With r2SCAN on PBEsol geometries, we obtain for amorphous solid Ni60Al15C25 (melt-quenched, collinear ferromagnetic initialisation) (remark: some light atoms bonded to each other; this functional tends to overestimate metals' moments; a learned potential made the glass) a mean site moment size of 0.00 Bohr magnetons and a largest local magnetic moment magnitude of 0.00 Bohr magnetons.
With LDA on PBEsol geometries, we obtain for amorphous solid CoSi (melt-quenched, collinear ferromagnetic initialisation) (remark: a learned potential made the glass) a mean site moment size of 0.00 Bohr magnetons and a largest local magnetic moment magnitude of 0.01 Bohr magnetons.
Calculations on amorphous solid Co35Al65 (melt-quenched, collinear ferromagnetic initialisation) with r2SCAN on PBEsol geometries (remark: this functional tends to overestimate metals' moments; a learned potential made the glass) yield a mean site moment size of 0.11 Bohr magnetons and a largest local magnetic moment magnitude of 1.18 Bohr magnetons.
With r2SCAN on PBEsol geometries, we obtain for anti-site disordering in VSi2 (vanadium disilicide) (space group P6222) (LRO parameter η = 0.76 (η = 1 perfectly ordered, η = 0 random), spins initialized parallel) (remark: this functional tends to overestimate metals' moments) a magnetic moment magnitude averaged over atoms of 0.02 Bohr magnetons and a maximum absolute atomic magnetic moment of 0.82 Bohr magnetons.
Calculations on amorphous Ni3Si (melt-quenched, begun with parallel moments) with r2SCAN on PBEsol geometries (remark: one sample is partly crystalline; this functional tends to overestimate metals' moments; a learned potential made the glass) yield a mean site moment size of 0.03 Bohr magnetons and a largest local magnetic moment magnitude of 0.44 Bohr magnetons.